With r2SCAN+rVV10, we obtain for C30H36B2O4 (space group No. 2) a m_e* (DOS) of 6.7 m_e, a N_C (300 K) of 4.3e+20 per cm³, a splitting between the lowest and second-lowest conduction bands of 0.77 eV, an effective mass of holes of 12 m_e, a m_h* (DOS) of 9.7 m_e and a valence band effective density of states N_v at 300 K of 7.6e+20 per cm³.
With r2SCAN+rVV10, we obtain for C20H20S2 (space group No. 2) an E_above_hull of 103 meV/atom, a crystal binding energy relative to isolated atoms of 4.98 eV atom⁻¹ and a ρ of 1.37 g cm⁻³.
With r2SCAN, we obtain for V5Mo4Ru (space group P4/mmm) an E_form of -0.20 eV atom⁻¹.
With r2SCAN, we obtain for Pd9InGa2 (space group P4/mmm) a Ga quadrupolar coupling magnitude of 1.03 MHz and a highest zero-field quadrupole resonance frequency of the Ga nuclei of 0.513 MHz.
Calculations on CaLaY2S4 (space group No. 10) with r2SCAN yield a plasma frequency ω_p of 4.55 eV, a Fermi velocity v_F (rms) of 6.80 ×10⁵ m/s, a ρ_0 × λ of 17.0 ×10⁻¹⁶ Ω m², a lowest Drude plasma frequency of 4.36 eV, a maximum plasma energy ħω_p of 4.86 eV and a ρ × λ (best axis) of 15.4 ×10⁻¹⁶ Ω m².
Calculations on RbCeGeS4 (space group P21/m) with r2SCAN+rVV10 shifted to the HSE06 gap yield a 589 nm refractive index for polarization 28° off the c-axis of 2.05, a refractive index along the b axis at 589 nm of 2.09 and a n (λ = 589 nm, E at 10° to a) of 2.13.
With r2SCAN, we obtain for MgPtSc2O6 (space group No. 148) a platinum 5d occupation number per atom of 7.6, a mean energy of the filled platinum 5d states measured from the valence band edge of -3.64 eV, a scandium 3d occupation number per atom of 1.2, a mean energy of the filled scandium 3d states measured from the valence band edge of -3.42 eV, an oxygen 2p occupation number per atom of 5.0 and a mean energy of the filled oxygen 2p states measured from the valence band edge of -3.17 eV.
Calculations on Tl2OsCl4F2 (space group No. 12) with r2SCAN+rVV10 yield a volume per atom of 22.5 Å³/atom.
With r2SCAN, we obtain for Mn3Pd12Si (space group No. 123) a volume per atom of 14.7 Å³/atom.
With HSE06, we obtain for CaIn2F6 (space group C2/c) a computed min. direct gap of 4.12 eV and a computed band gap with SOC of 4.02 eV.
With r2SCAN, we obtain for Sr2Ca3Mg4 (space group No. 164) a resistivity–mean free path product along the worst axis of 16.8 ×10⁻¹⁶ Ω m².
With r2SCAN, we obtain for LaPdPt2 (space group R-3m) a platinum 5d occupation number per atom of 9.0 and a DOS-weighted average of E − E_F over occupied Pt 5d states of -3.33 eV.
Calculations on V2Mo3Cr4 (space group P-3m1) with r2SCAN yield a plasma frequency ω_p of 3.93 eV, a Fermi velocity v_F (rms) of 3.88 ×10⁵ m/s, a ρ_0 × λ of 14.5 ×10⁻¹⁶ Ω m², a lowest Drude plasma frequency of 3.55 eV, a maximum plasma energy ħω_p of 4.10 eV and a ρ × λ (best axis) of 13.7 ×10⁻¹⁶ Ω m².
Calculations on Zr2AlGe3 (space group No. 38) with r2SCAN yield an absorption cross section per unit volume of a small sphere in water from 400 to 700 nm of 9.4 μm²/μm³ and an absorption cross section per unit volume of a small sphere in water from 700 to 1350 nm of 4.7 μm²/μm³.
Calculations on Ca2FeTaO6 (space group P21/c) with r2SCAN+U yield an avg. spin mag. moment per Fe (own + induced) of 5 μ_B.
With r2SCAN, we obtain for LaWC2 (space group No. 62) a density of states at the Fermi level with spin-orbit coupling of 0.29 per eV per atom and an atomisation energy per atom including spin-orbit effects of 6.86 eV atom⁻¹.
Calculations on LiVF6 (space group No. 12) with r2SCAN yield a slope of E_g versus pressure of -7.0 meV/GPa, a computed band gap volume deformation potential of 0.13 eV, a computed rate of change of the minimum vertical gap with the natural logarithm of volume of 0.08 eV and a bulk modulus −V(∂P/∂V) of 18.1 GPa.
With r2SCAN+U, we obtain for Mg6ZnVO8 (space group No. 123) an E_above_hull of 54 meV/atom and a ρ of 4.27 g cm⁻³.
Calculations on Fe2OF3 (space group No. 31) with HSE06 yield a computed min. direct gap of 1.60 eV.
With r2SCAN+U+rVV10, we obtain for CsNaCoBr4 (space group No. 11) an average atomic basin volume of cesium from Bader analysis of 39.0 Å^3, an average atomic basin volume of sodium from Bader analysis of 10.4 Å^3, an average atomic basin volume of cobalt from Bader analysis of 13.4 Å^3 and an average atomic basin volume of bromine from Bader analysis of 40.9 Å^3.
Calculations on RbSn2MoF8 (space group P-1) with r2SCAN+U yield a conduction-band effective mass of 0.88 m_e.
With r2SCAN, we obtain for AgZnGa2 (space group C2/c) an imaginary dielectric function ε_2 (interband only) at 3 eV of 13 and an imaginary dielectric function ε_2 (interband only) at 5 eV of 2.9.
Calculations on RbDyS2 (space group No. 166) with r2SCAN+rVV10 shifted to the HSE06 gap yield a refractive index perpendicular to the c axis at 589 nm of 2.28 and a refractive index for 589 nm light polarised parallel to the c-axis of 2.17.
Calculations on Ni(CH3O2N2)2·2H2O (space group No. 15) with r2SCAN+U+rVV10 yield a computed min. direct gap of 4.55 eV.